Computed values

Calculations on the reaction O-H* + Ru(tmm)(CO)3 → O-Ru(CO)3(tmm·H)* (Ru(tmm)(CO)3 = tricarbonyl(trimethylenemethane)ruthenium) at a full inhibitor layer of 2,2,6,6-tetramethyl-3,5-heptanedione (enol) (bound by Hthd + OH* → C11H19O2* + H2O; 1.4 per nm²) on a-SiO2 (4.1 OH/nm²) (1.45 nm² cell, gas at 10 Pa) with transition-state theory on ωB97M-V//r2SCAN+rVV10 (remark: not checked against measurements; an unconfirmed saddle; one patch of a glass that a learned potential made; the product can fall back, so it assumes a further step that takes 1 s; the reference layer relaxed to a lower form; the slab has a lower form; with estimated vibrations) yield a log10 of the net turnover frequency in s⁻¹ at 150 °C, neglecting competing reactions of -19.7, a log10 of the net turnover frequency in s⁻¹ at 250 °C, neglecting competing reactions of -18.7 and a log10 of the net turnover frequency in s⁻¹ at 350 °C, neglecting competing reactions of -18.0.
With transition-state theory on r2SCAN+rVV10, we obtain for the reaction Si-H* + Si2H6 → Si-SiH3* + SiH4 on Si(110) at 1 ML H coverage (one H on every top-layer Si) (1.25 nm² cell, gas at 10 Pa) (remark: this method missed its lab check on sticking probabilities) a log10 of the net turnover frequency in s⁻¹ at 150 °C, neglecting competing reactions of -24.8, a log10 of the net turnover frequency in s⁻¹ at 250 °C, neglecting competing reactions of -19.9, a log10 of the net turnover frequency in s⁻¹ at 350 °C, neglecting competing reactions of -16.6 and a log10 of the net turnover frequency in s⁻¹ at 450 °C, neglecting competing reactions of -14.1.
With transition-state theory on rev-vdW-DF2//r2SCAN+rVV10, we obtain for the reaction SiMe3Cl → SiMe3* + Cl* (SiMe3Cl = chlorotrimethylsilane) on TiN (100), bare (1.16 nm² cell, gas at 10 Pa) (remark: this method missed its lab check on sticking probabilities; its electronic state is in doubt; the product can fall back, so it assumes a further step that takes 1 s) a log10 of the net turnover frequency in s⁻¹ at 150 °C, neglecting competing reactions of -5.1, a log10 of the net turnover frequency in s⁻¹ at 250 °C, neglecting competing reactions of -6.4, a log10 of the net turnover frequency in s⁻¹ at 350 °C, neglecting competing reactions of -7.3 and a log10 of the net turnover frequency in s⁻¹ at 450 °C, neglecting competing reactions of -8.0.
With transition-state theory on rev-vdW-DF2//r2SCAN+rVV10, we obtain for the reaction Ru(tmm)(CO)3 → Ru(tmm)(CO)2* + CO* (Ru(tmm)(CO)3 = tricarbonyl(trimethylenemethane)ruthenium) at a full inhibitor layer of pyridine (bound by pyridine → C5H4N* + ½ H2; 4.7 per nm²) on clean tungsten (110) surface (1.48 nm² cell, gas at 10 Pa) (remark: not checked against measurements; a higher saddle may lie on the way; an unconfirmed saddle; the inhibitors move aside, over an unknown barrier; with estimated vibrations) a log10 of the net turnover frequency in s⁻¹ at 150 °C, neglecting competing reactions of -29.4, a log10 of the net turnover frequency in s⁻¹ at 250 °C, neglecting competing reactions of -24.4 and a log10 of the net turnover frequency in s⁻¹ at 350 °C, neglecting competing reactions of -21.0.
With transition-state theory on optB88-vdW//r2SCAN+rVV10, we obtain for the reaction O-H* + Hf(MeCp)2Me(OMe) → O-Hf(MeCp)2(OMe)* + CH4 (Hf(MeCp)2Me(OMe) = methoxo(methyl)bis(methylcyclopentadienyl)hafnium) on amorphous WO3 surface bearing 4.1 OH groups per square nanometer, a model of the native oxide on W metal (1.46 nm² cell, gas at 10 Pa) (remark: r2SCAN+rVV10 missed its lab check on sticking probabilities; an approximate top, which may be no true saddle; one patch of a glass that a learned potential made) a log10 of the net turnover frequency in s⁻¹ at 150 °C, neglecting competing reactions of 4.1, a log10 of the net turnover frequency in s⁻¹ at 250 °C, neglecting competing reactions of 4.1, a log10 of the net turnover frequency in s⁻¹ at 350 °C, neglecting competing reactions of 4.0 and a log10 of the net turnover frequency in s⁻¹ at 450 °C, neglecting competing reactions of 3.9.
Calculations on the reaction Mo(CO)6 → Mo(CO)5* + CO* at a full inhibitor layer of hexanethiol (bound by HexSH → C6H13* + S* + ½ H2; 2.6 per nm²) on clean molybdenum (110) surface (1.54 nm² cell, gas at 10 Pa) with transition-state theory on rev-vdW-DF2//r2SCAN+rVV10 (remark: not checked against measurements; from a constrained structure, not a true saddle; other bonds change too; the inhibitors move aside, over an unknown barrier; the product can fall back, so it assumes a further step that takes 1 s; the top may be a constrained point on the way into the layer; with estimated vibrations) yield a log10 of the net turnover frequency in s⁻¹ at 150 °C, neglecting competing reactions of -4.8, a log10 of the net turnover frequency in s⁻¹ at 250 °C, neglecting competing reactions of -4.5 and a log10 of the net turnover frequency in s⁻¹ at 350 °C, neglecting competing reactions of -5.8.
Calculations on the reaction Hf(NMe2)4 → C8H23HfN4* + H* (by C-H scission; Hf(NMe2)4 = tetrakis(dimethylamido)hafnium) at a full inhibitor layer of hexanethiol (bound by HexSH → C6H13S* + ½ H2; 6.1 per nm²), less one molecule per cell, on bare Cu(111) (1.48 nm² cell, gas at 10 Pa) with transition-state theory on rev-vdW-DF2//r2SCAN+rVV10 (remark: not checked against measurements; a structure isn't fully relaxed; a surface atom is drawn up, over an unknown barrier; from a constrained structure, not a true saddle; includes a rearrangement of the surface; the final products' energy is unknown; the inhibitors move aside, over an unknown barrier; with estimated vibrations) yield a log10 of the net turnover frequency in s⁻¹ at 150 °C, neglecting competing reactions of -37.5, a log10 of the net turnover frequency in s⁻¹ at 250 °C, neglecting competing reactions of -31.4 and a log10 of the net turnover frequency in s⁻¹ at 350 °C, neglecting competing reactions of -27.2.
Calculations on the reaction C4H4N* + H* → pyrrole at a full inhibitor layer of pyrrole (bound by pyrrole + OH* → C4H4N* + H2O; 2.7 per nm²) on a-Al2O3 (7.2 OH/nm²) (1.11 nm² cell) with transition-state theory on ωB97M-V//r2SCAN+rVV10 (remark: r2SCAN+rVV10 missed its lab check on layers' densities and losses; one patch of a glass that a learned potential made; the slab has a lower form) yield a log10 of the net turnover frequency in s⁻¹ at 150 °C, neglecting competing reactions of 5.9, a log10 of the net turnover frequency in s⁻¹ at 250 °C, neglecting competing reactions of 7.3, a log10 of the net turnover frequency in s⁻¹ at 350 °C, neglecting competing reactions of 8.2 and a log10 of the net turnover frequency in s⁻¹ at 450 °C, neglecting competing reactions of 8.9.